DFT results

| Formula | Case | Functional | Remark | Result |
|---|---|---|---|---|
| amorphous oxide with a metal composition of In:Ga:Zn = 1:3:6 | O atom (bonded to 2 Ga and 1 Zn; 2.66 Å from the defect) at an O vacancy (charge 0; the missing O was bonded to 2 Ga and 1 Zn; nearest metals Ga at 1.3 Å, Ga at 1.3 Å, Zn at 3.0 Å, Zn at 3.0 Å and Zn at 3.5 Å) | LAK on r2SCAN geometries | such values missed their lab check; a learned potential made the glass; includes a lasting rearrangement of the glass | quadrupole coupling C_Q of ¹⁷O 5.18 MHz |
| low-density amorphous InGaZnO4 (5.53 g/cm³) | O atom (bonded to 3 In and 1 Zn at 2.12 to 2.22 Å), defect-free, quenched sample 3 | DFT-r2SCAN | such values missed their lab check; a learned potential made the glass | quadrupole coupling C_Q of ¹⁷O -1.99 MHz; field-gradient asymmetry η 0.87 |
| amorphous In-Ga-Zn oxide (In:Ga:Zn = 3:1:2) | O atom (bonded to 3 In and 1 Zn; 3.99 Å from the defect) at interstitial H (charge +1; as a hydroxyl; nearest metals Zn at 2.4 Å, In at 2.5 Å, Ga at 2.6 Å, Ga at 2.9 Å and In at 2.9 Å) | DFT-r2SCAN | such values missed their lab check; a learned potential made the glass; includes a lasting rearrangement of the glass | quadrupole coupling C_Q of ¹⁷O -1.65 MHz; field-gradient asymmetry η 0.59 |
| amorphous In-Ga oxide (In:Ga = 2:1) | O atom (bonded to 3 In; 2.76 Å from the defect) at interstitial H (charge -1; as H on metal; nearest metals In at 1.9 Å, Ga at 2.4 Å, In at 2.6 Å, Ga at 2.9 Å and In at 3.0 Å) | HSE06 on r2SCAN geometries | such values missed their lab check; a learned potential made the glass; usually not the lowest form at this charge | quadrupole coupling C_Q of ¹⁷O 4.32 MHz |